Within GGA-PBEsol, Rh2FeAl [Fm-3m] is found to have a phonon-limited resistivity at 300 K along the best direction of 6.46 μΩ cm, a mean spin polarisation of a current that phonons alone scatter of 96 %, a size of the mean spin polarisation of a current that phonons alone scatter of 96 % and a largest spin polarisation along any direction of a current that phonons alone scatter of 96 %.

Pt2CuAg [P-3m1] was studied in GGA-PBEsol, where its phonon-limited resistivity at 300 K along the best direction equals 3.80 μΩ cm, its ratio of the highest to the lowest resistivity by direction equals 1.65, its phonon-limited resistivity at 77 K by Ziman's formula equals 0.76 μΩ cm, its rise of the phonon-limited resistivity with temperature at 300 K equals 0.35 % per K, its Drude lifetime of the electrons at 300 K equals 24.6 fs and its plasma energy in PBEsol equals 6.74 eV.

Within GGA-PBEsol, Hf2Si [I4/mcm] is found to have a phonon-limited resistivity at 300 K along the best direction of 13.35 μΩ cm, a ratio of the highest to the lowest resistivity by direction of 2.52 and a resistivity at 300 K of a square wire 8 nm wide of 20.8 μΩ cm.

rock-salt HfC [Fm-3m] was studied in GGA-PBEsol, where its phonon-limited resistivity at 300 K along the best direction equals 13.35 μΩ cm, its ratio of the highest to the lowest resistivity by direction equals 1.00 and its resistivity at 300 K of a square wire 8 nm wide equals 37.7 μΩ cm.

LaGa2 [P6/mmm] was studied in r²SCAN, where its phonon-limited resistivity at 300 K along the best direction equals 44.20 μΩ cm, its ratio of the highest to the lowest resistivity by direction equals 2.09, its phonon-limited resistivity at 77 K by Ziman's formula in r2SCAN equals 11.32 μΩ cm, its rise of the phonon-limited resistivity with temperature at 300 K in r2SCAN equals 0.34 % per K, its Drude lifetime of the electrons at 300 K in r2SCAN equals 6.2 fs and its plasma energy in r2SCAN equals 3.84 eV.

Within r²SCAN, NaCa2N [P-3m1] is found to have a phonon-limited resistivity at 300 K along the best direction of 4.81 μΩ cm.

Within GGA-PBEsol, TiV4B4P3 [P-6m2] is found to have a phonon-limited resistivity at 300 K along the best direction of 16.46 μΩ cm, a ratio of the highest to the lowest resistivity by direction of 1.72, a phonon-limited resistivity at 77 K by Ziman's formula of 0.96 μΩ cm, a rise of the phonon-limited resistivity with temperature at 300 K of 0.464 % per K, a Drude lifetime of the electrons at 300 K of 27.4 fs and a plasma energy in PBEsol of 3.05 eV.

Within GGA-PBEsol, NbBeB [P63/mmc] is found to have a phonon-limited resistivity at 300 K along the best direction of 9.66 μΩ cm, a ratio of the highest to the lowest resistivity by direction of 1.04, a phonon-limited resistivity at 77 K by Ziman's formula of 0.66 μΩ cm, a rise of the phonon-limited resistivity with temperature at 300 K of 0.48 % per K, a Drude lifetime of the electrons at 300 K of 55.8 fs and a plasma energy in PBEsol of 3.00 eV.

ThOs2Si2 [I4/mmm] was studied in r²SCAN, where its phonon-limited resistivity at 300 K along the best direction equals 13.74 μΩ cm.

Sc2TcCu [P4/mmm] was studied in r²SCAN, where its phonon-limited resistivity at 300 K along the best direction equals 10.86 μΩ cm, its ratio of the highest to the lowest resistivity by direction equals 2.45, its phonon-limited resistivity at 77 K by Ziman's formula in r2SCAN equals 2.83 μΩ cm, its rise of the phonon-limited resistivity with temperature at 300 K in r2SCAN equals 0.362 % per K, its Drude lifetime of the electrons at 300 K in r2SCAN equals 11.9 fs and its plasma energy in r2SCAN equals 4.78 eV.

Ca2Pd3Be [R-3m] was studied in GGA-PBEsol, where its phonon-limited resistivity at 300 K along the best direction equals 9.13 μΩ cm, its ratio of the highest to the lowest resistivity by direction equals 1.67, its phonon-limited resistivity at 77 K by Ziman's formula equals 1.78 μΩ cm, its rise of the phonon-limited resistivity with temperature at 300 K equals 0.381 % per K, its Drude lifetime of the electrons at 300 K equals 23.2 fs and its plasma energy in PBEsol equals 4.11 eV.

ScAu2 [I4/mmm] was studied in GGA-PBEsol, where its phonon-limited resistivity at 300 K along the best direction equals 9.21 μΩ cm, its ratio of the highest to the lowest resistivity by direction equals 1.19 and its resistivity at 300 K of a square wire 8 nm wide equals 22.9 μΩ cm.

Within GGA-PBEsol, Zr3CN2 [I4/mmm] is found to have a phonon-limited resistivity at 300 K along the best direction of 11.53 μΩ cm, a ratio of the highest to the lowest resistivity by direction of 1.49 and a resistivity at 300 K of a square wire 8 nm wide of 22.0 μΩ cm.

Within GGA-PBEsol, NbMo2N [P4/nmm] is found to have a phonon-limited resistivity at 300 K along the best direction of 9.29 μΩ cm, a ratio of the highest to the lowest resistivity by direction of 3.47 and a resistivity at 300 K of a square wire 8 nm wide of 22.6 μΩ cm.

Hf2InC MAX phase [P63/mmc] was studied in GGA-PBEsol, where its phonon-limited resistivity at 300 K along the best direction equals 9.00 μΩ cm, its ratio of the highest to the lowest resistivity by direction equals 4.93, its phonon-limited resistivity at 77 K by Ziman's formula equals 1.90 μΩ cm, its rise of the phonon-limited resistivity with temperature at 300 K equals 0.38 % per K, its Drude lifetime of the electrons at 300 K equals 24.2 fs and its plasma energy in PBEsol equals 4.06 eV.

Zr2CS [R-3m] was studied in GGA-PBEsol, where its phonon-limited resistivity at 300 K along the best direction equals 21.58 μΩ cm, its ratio of the highest to the lowest resistivity by direction equals 4.89, its phonon-limited resistivity at 77 K by Ziman's formula equals 3.02 μΩ cm, its rise of the phonon-limited resistivity with temperature at 300 K equals 0.41 % per K, its Drude lifetime of the electrons at 300 K equals 11.7 fs and its plasma energy in PBEsol equals 3.78 eV.